Calculated properties

formula & case & functional & remark & NQCC C_Q for ¹⁷O [MHz] & electric field gradient asymmetry parameter \\
\hline
InGaZnO4 (amorphous) & O atom (neighbours Zn at 1.89 Å (which has 4 O), Ga at 1.97 Å (4 O), In at 2.37 Å (6 O), In at 2.37 Å (6 O); 1.89 Å from the defect) at an O vacancy (charge 0; the missing O was bonded to 1 In and 2 Ga; nearest metals Ga at 1.6 Å, Ga at 1.8 Å, In at 2.3 Å, Zn at 2.9 Å and Zn at 3.0 Å) & HSE06 on r²SCAN geometries & such values missed their lab check; a learned potential made the glass & -2.35 & 0.70 \\